Calculated properties

Q: What does PET-OMat-S (machine-learned potential) give for hexagonal AuIn₄La₁₂Ni in P6̄2m (remark: without LO-TO splitting)?
A: The top optical phonon is 150 cm-1.

In the lab, VS2 (P-3m1) shows a = 3.221, c = 5.755 Å (octahedral coordination).
Task: estimate the r2SCAN+D3(BJ) result for 1T-VS2 in P-3m1.
Answer: lattice constant a 3.176 Å, lattice constant c 5.787 Å, density 3.780 g/cm³, mean distance to the nearest neighbour 2.335 Å and shortest distance from V to another atom 2.335 Å

Q: What does r2SCAN give for orthorhombic AlCu₅Ni₆ in Immm?
A: The theoretical band gap is 0.0 eV.

Task: estimate the PBEsol result for D019 Co₃Mo (-0.5% equibiaxial strain in (0001)).
Answer: strain normal to the (0001) plane 0.313 %

Task: estimate the r2SCAN result for CrCu3 in Pmmn (+1% biaxial strain in the (001) plane).
Answer: density of states within about 0.2 eV of the Fermi level 0.432 states/eV per atom and largest spin moment on one atom 3.623 μB

Q: What does PBEsol give for tetragonal BaCaFeSe₆Sr in P4₂/mmc?
A: The volume is 26 Å³/atom.

Task: estimate the PBEsol result for cubic BCeIr₃ in Pm3̄m.
Answer: energy of formation -0.5 eV/atom

Q: What does r2SCAN give for monoclinic Co₂Fe₃Mn₂Pt in C2/m?
A: The density of states within about 0.2 eV of the Fermi level is 0.420 states/eV per atom, the spin polarisation near the Fermi level is -35.22 % and the largest spin moment on one atom is 3.558 μB.

Task: estimate the PBEsol result for rhombohedral Al₃CoNi₂Ru₂ in R3m (uniaxial [11̄00] strain of +3%).
Answer: volume 12 Å³/atom

Task: estimate the MS0 result for rhombohedral LaPSbY in R3m.
Answer: density of states within about 0.2 eV of the Fermi level 0.130 states/eV per atom

Task: estimate the PBEsol+D3 result for BaSb3 in P21/c (-1.2% biaxial strain in the (001) plane).
Answer: theoretical band gap 0.5 eV

Q: What does rVV10 give for monoclinic C₆H₆N₂OS₂ in P2₁ (external pressure of 2 GPa) (remark: without LO-TO splitting)?
A: The top optical phonon is 3392 cm-1.